Q: What does G0W0@r2SCAN give for NaLaSiO4 (Pnma) (start: r²SCAN)?
A: The minimum over k of E_c(k) − E_v(k) in r2SCAN-based G0W0 is 7.12 eV and the minimum direct gap minus fundamental gap from G0W0 on top of r2SCAN is 0.12 eV.

Task: estimate the G0W0@r2SCAN result for rock salt rubidium hydride (Fm-3m).
Answer: calculated difference between the direct and fundamental G0W0 band gaps without excitonic effects 0.00 eV

Task: estimate the r2SCAN+rVV10 result for LuBeAlC2 (P3m1).
Answer: V/N 11.0 Å³ per atom

Q: What does r2SCAN, for one domain at 0 K give for KV3O6(SeO3)(TeO3) (P63)?
A: The magnitude of the longitudinal piezoelectric coefficient d_33 along c is 0.5 pC/N.

Task: estimate the DFT (r2SCAN) result for PbTiS3 (Pnma).
Answer: formation energy per atom -1.15 eV per atom

Task: estimate the DFT (r2SCAN) result for MoTc3Al2B4 (Pmm2).
Answer: net magnetic moment μ 0.00 Bohr magnetons per atom

Task: estimate the a learned potential, on a structure that the potential relaxed and DFT didn't result for WBeB (P-6m2).
Answer: volume of the MLFF-optimized structure without DFT optimization 9.20 Å³ per atom, energy of formation ΔE_f from a machine-learned interatomic potential at the geometry optimized with that potential rather than DFT -0.262 eV per atom and ΔE_MLIP vs. competing phases (MLIP-relaxed, not DFT-relaxed) 34 meV/atom

Q: What does r2SCAN+rVV10 give for HgScAsI2 (P3m1)?
A: The V/N is 32.3 Å³ per atom.